Calculated properties

[r2SCAN] orthorhombic perovskite SrPbO3(0 0 1) surface (remark: on (001), next to O, Pb and Sr): final-state energy for N2 dissociation onto adjacent sites (r2SCAN) = 6.15 eV
[r2SCAN] tetragonal MnAl4(1 2 1) surface (I4/m) (remark: on (121), next to Al and Mn): final-state energy for N2 dissociation onto adjacent sites (r2SCAN) = -1.41 eV
[r2SCAN] FeCo6Ga5 (P-3m1), (11-20) surface (remark: on (11−20), next to Co and Fe): final-state energy for N2 dissociation onto adjacent sites (r2SCAN) = -0.62 eV
[r2SCAN] Ti2GaGe3 (Amm2), (113) surface (remark: on the first side of (113), next to Ga, Ge and Ti): final-state energy for N2 dissociation onto adjacent sites (r2SCAN) = -1.13 eV